First-principles data

| compound | system | functional | remark | result |
|---|---|---|---|---|
| V_O near the a-HfO2/a-InGa3Zn2O8 interface | 2.5 Å deep in the a-InGa3Zn2O8 layer measured from interface 1, bonded to 2 Ga and 1 In | DFT-HSE06 | one site in one model; a metastable level; the glass itself may hold the carrier; not converged with the cell's size; this method missed its lab check; includes rebonding | vertical charge transition level above the VBM of amorphous InGa3Zn2O8 (charge 0 → +1) 0.92 eV; structural relaxation energy after vertical charging, q = 0 to q = +1 1.40 eV; total mass-weighted displacement, +1/0 19.5 amu^½ Å |
| interstitial H near the a-Al2O3/a-InGa3Zn2O8 interface | amorphous Al2O3 layer, 2.4 Å away from interface 2, bonded to 1 oxygen when the charge is +1 and to 2 aluminum when it is -1 | DFT-HSE06 | one site in one model; a metastable level; this method missed its lab check; includes rebonding | vertical charge transition level above the VBM of amorphous InGa3Zn2O8 (charge -1 → 0) 0.47 eV; structural relaxation energy after vertical charging, q = -1 to q = 0 1.85 eV; total mass-weighted displacement, 0/-1 5.6 amu^½ Å |